Calculated properties

amorphous SiO<sub>2</sub> surface model (OH coverage = 4.1 nm⁻²), band of the O-H stretch of hydrogen-bonded OH bonded to Si (the highest in wavenumber of 3 such; one mode per cell) at the reacting site after the step O-H* + SiMe3(OEt) → O-SiMe2(OEt)* + CH4, 1.5 nm² cell | PBEsol (remark: one small patch, and a learned potential made the glass; the product may have lower forms) | average length of the stretching bonds: 1.003 Å
Co (P6<sub>3</sub>/mmc, #194), triangular cluster of 15 Co adatoms on the (0001) surface, unreconstructed, one layer high on the crystal's own sites, 6×6 cell, bounded by B steps (triangular microfacets) | PBEsol | work function: 4.52 eV